Computed values

At the r²SCAN+rVV10//rev-vdW-DF2 level, the reaction SiH3CH3* → CH3* + SiH3* on Si-terminated C54-TiSi2(111) precovered with 3.7 N(CH3)2 per nm² (1.36 nm² cell) (remark: the same calculation in rev-vdW-DF2 missed its lab check on clean surfaces' barriers; the layer rearranges into a higher form than its reference, and a lower one may exist; it binds differently on the clean surface) shows an energy of the transition state less that on the clean surface, both relative to the gas of 1.28 eV.
According to optB88-vdW//rev-vdW-DF2, the reaction Ru(hfac)2(CO)2* + O* → Ru(hfac)2(CO)* + CO2* on Ru(0001) precovered with 5.0 O per nm² (1.59 nm² cell, hfac: hexafluoroacetylacetonate) (remark: the same calculation in rev-vdW-DF2 missed its lab check on clean surfaces' barriers; the barrier may be too high, as the path starts above the reactants' lowest state; a lower path, on which other bonds change too, may exist; the clean surface's cell may differ in width) has an energy of the transition state less that on the clean surface, both relative to the gas of 1.64 eV.
At the RPBE//rev-vdW-DF2 level, the reaction Ir(EtCp)(chd)* + O* → Ir(cyclo[C(CHCH3)CHCHCHCH])(chd)* + OH* on Ir(211) precovered with 7.7 O per nm² (1.82 nm² cell, chd: 1,3-cyclohexadiene) (remark: the clean surface's cell may differ in width) shows an energy of the transition state less that on the clean surface, both relative to the gas of 4.87 eV.
According to RPBE//rev-vdW-DF2, the reaction SiH3CH3* → CH3* + SiH3* on Co/Si-terminated CoSi(100) precovered with 8.5 Cl per nm² (1.17 nm² cell) (remark: the saddle has no imaginary mode on a rigid slab; the layer rearranges into a higher form than its reference, and a lower one may exist; it binds differently on the clean surface; the clean surface's value is doubtful) has an energy of the transition state less that on the clean surface, both relative to the gas of 3.57 eV.
According to rev-vdW-DF2, the bond-breaking step HCOOH* → HCOO* + hydrogen adatom on molybdenum (110) with a preadsorbed C₆H₆ density of 1.7 nm⁻² (cell cross-section 1.75 nm^2) (remark: this method missed its lab check on clean surfaces' barriers; the clean surface's cell may differ in width) has an energy of the transition state less that on the clean surface, both relative to the gas of -0.08 eV.
At the r²SCAN+rVV10//rev-vdW-DF2 level, the elementary step Rh(CH₂CHCH₂)(CO)₂* → Rh(CO)₂* + CH₂CHCH₂* on Rh(211) at an O precoverage of 7.5 nm⁻² (cell cross-section 1.07 nm^2) (remark: the same calculation in rev-vdW-DF2 missed its lab check on clean surfaces' barriers; the layer rearranges into a higher form than its reference, and a lower one may exist; the slab's lower magnetic state isn't used; it binds differently on the clean surface; the clean surface's value is doubtful) shows an energy of the transition state less that on the clean surface, both relative to the gas of 2.23 eV.
According to rev-vdW-DF2, the reaction Ni(CH2CHCH2)2* → Ni(CH2CHCH2)(CH2CHCH)* + H* on Ni-terminated δ-Ni2Si(100) (axes b < a < c) precovered with 7.6 H per nm² (cell cross-section 1.05 nm^2) (remark: this method missed its lab check on clean surfaces' barriers; the layer rearranges into a higher form than its reference, and a lower one may exist; it binds differently on the clean surface) has an energy of the transition state less that on the clean surface, both relative to the gas of 0.77 eV.
According to RPBE//rev-vdW-DF2, the reaction Ir(cyclo[CCHCHCHCH])* → Ir* + cyclo[CCHCHCHCH]* on Si-terminated IrSi(011) (axes b < a < c) precovered with 15.3 Si per nm² (cell cross-section 1.57 nm^2) (remark: the saddle has no imaginary mode on a rigid slab; the layer is metastable) has an energy of the transition state less that on the clean surface, both relative to the gas of -1.65 eV.
At the RPBE//rev-vdW-DF2 level, SiH₃CH₃* ⟶ CH₃* + SiH₃* on Ru/Si-terminated RuSi(110) with the CsCl structure and an Si areal density of 14.4 per nm² (cell cross-section 0.97 nm^2) (remark: it binds differently on the clean surface) shows an energy of the transition state less that on the clean surface, both relative to the gas of 1.75 eV.
According to optB88-vdW//rev-vdW-DF2, the reaction Al(CH3)2Cl* → Al(CH3)Cl* + CH3* on Al-terminated γ-TiAl(110) precovered with 4.4 N(CH3)2 per nm² (cell cross-section 1.37 nm^2) (remark: the same calculation in rev-vdW-DF2 missed its lab check on clean surfaces' barriers; it binds differently on the clean surface) has an energy of the transition state less that on the clean surface, both relative to the gas of 1.78 eV.
At the RPBE//rev-vdW-DF2 level, the reaction Ta(CH3)3Cl2* → Ta(CH3)3Cl* + Cl* on Si-terminated TaSi2(10-12) precovered with 13.8 H per nm² (1.53 nm² cell) (remark: the surface itself rearranges; it binds differently on the clean surface) shows an energy of the transition state less that on the clean surface, both relative to the gas of 0.53 eV.
According to RPBE//rev-vdW-DF2, the reaction SiH₃Cl* → SiH₂Cl* + H* on Si-terminated PtSi(011) (axes b < a < c) precovered with 5.1 F per nm² (cell cross-section 1.58 nm^2) (remark: it binds differently on the clean surface; the top lies below the separated reactants or products) has an energy of the transition state less that on the clean surface, both relative to the gas of 0.37 eV.
According to optB88-vdW//rev-vdW-DF2, the reaction AlH(CH3)2* → Al(CH3)2* + H* on Al-terminated RuAl(100) precovered with 1.9 dmbd per nm² (1.61 nm² cell, dmbd: 2,3-dimethylbutadiene) (remark: the same calculation in rev-vdW-DF2 missed its lab check on clean surfaces' barriers; the clean surface's cell may differ in width) has an energy of the transition state less that on the clean surface, both relative to the gas of 0.46 eV.
At the rev-vdW-DF2 level, the reaction Ni(iPr-dad)2* → Ni(iPr-dad)* + iPr-dad* on Ni/Si-terminated NiSi(111) precovered with 1.3 N(CH3)2 per nm² (1.54 nm² cell, iPr-dad: 1,4-diisopropyl-1,4-diazabutadiene) (remark: this method missed its lab check on clean surfaces' barriers; the barrier may be too high, as the path starts above the reactants' lowest state; the clean surface's value is doubtful; DFT didn't follow the whole path) shows an energy of the transition state less that on the clean surface, both relative to the gas of 0.71 eV.
At the RPBE//rev-vdW-DF2 level, the elementary step Cu(hfac)(cod)* → Cu(cyclo[CH₂CH₂CHCHCH₂CHCHCH])(hfac)* + H* on θ-CuAl₂(001) (Al termination) precovered with 1.6 CH₃CH(CH₂)CH₃/nm² (1.83 nm² cell, cod: 1,5-cyclooctadiene, hfac: hexafluoroacetylacetonate) (remark: the layer has a lower arrangement that the search missed; the clean surface's value is doubtful; it binds differently on the clean surface) shows an energy of the transition state less that on the clean surface, both relative to the gas of 0.73 eV.
At the RPBE//rev-vdW-DF2 level, the reaction SiH3CH3* → CH3* + SiH3* on Si-terminated CoSi2(111) precovered with 1.3 iPr-amd per nm² (1.49 nm² cell, iPr-amd: N,N'-diisopropylacetamidinate) (remark: the clean surface's cell may differ in width; it binds differently on the clean surface) shows an energy of the transition state less that on the clean surface, both relative to the gas of 0.90 eV.
According to r²SCAN+rVV10//rev-vdW-DF2, the reaction Al(CH₃)₃* → Al(CH₃)₂* + CH₃* on Al-terminated Al₃Ta(110) precovered with 8.6 CH₃O per nm² (cell cross-section 1.4 nm^2) (remark: the same calculation in rev-vdW-DF2 missed its lab check on clean surfaces' barriers; the layer has a lower arrangement that the search missed; the saddle has no imaginary mode on a rigid slab; the surface itself rearranges; the layer rearranges into a higher form than its reference, and a lower one may exist; the clean surface was searched harder than the layer; getting through the layer probably has a higher barrier; it binds differently on the clean surface; the clean surface's value is doubtful) has an energy of the transition state less that on the clean surface, both relative to the gas of 2.62 eV.
According to r²SCAN+rVV10//rev-vdW-DF2, Si₂Cl₆(ads) → SiCl₂SiCl₃(ads) + Cl(ads) on NiSi₂(111) (Si termination, Ni precoverage 15.6 nm⁻²) (cell cross-section 1.15 nm^2) (remark: the same calculation in rev-vdW-DF2 missed its lab check on clean surfaces' barriers; the saddle is mainly another motion than the bond's breaking; it binds differently on the clean surface) has an energy of the transition state less that on the clean surface, both relative to the gas of -1.48 eV.
At the rev-vdW-DF2 level, the reaction SiH3N(CH3)2* → N(CH3)2* + SiH3* on Si-terminated tetragonal WSi2(112) precovered with 4.8 CH3 per nm² (1.24 nm² cell) (remark: this method missed its lab check on clean surfaces' barriers; the layer rearranges into a higher form than its reference, and a lower one may exist; it binds differently on the clean surface) shows an energy of the transition state less that on the clean surface, both relative to the gas of 1.44 eV.